Simulation summary

## Ti6FeTeS [P-6, #174]
LAK results
density of states within about 0.2 eV of the Fermi level: 0.832 states/eV per atom

## Ni4GeSi3 [Pm, #6], with the lattice vectors of Pt4GeSi3
optB86b-vdW results
density of states within about 0.2 eV of the Fermi level: 0.404 states/eV per atom

## TiVO4 [Cmmm]
PBEsol results
density of states within about 0.2 eV of the Fermi level: 0.461 states/eV per atom
spin polarisation near the Fermi level: 97.37 %
largest spin moment on one atom: 0.735 μB

## HfTiSi2 [Pmmm, #47]
PBEsol results
density of states within about 0.2 eV of the Fermi level: 0.518 states/eV per atom
mean Fermi velocity: 4.335 10⁵ m/s

## Pt3Zn3AlSn [Amm2, #38], under 6 GPa pressure
PBE results
density of states within about 0.2 eV of the Fermi level: 0.291 states/eV per atom

## Ti6ZnSb [P-6m2], at 7.5 GPa
PBE results
density of states within about 0.2 eV of the Fermi level: 0.826 states/eV per atom

## ZrS2 [Fm-3m, #225]
LDA results
remark: doubtful
density of states within about 0.2 eV of the Fermi level: 0.225 states/eV per atom

## In2Ga2As3F3 [R3, #146]
r2SCAN results
density of states within about 0.2 eV of the Fermi level: 0.183 states/eV per atom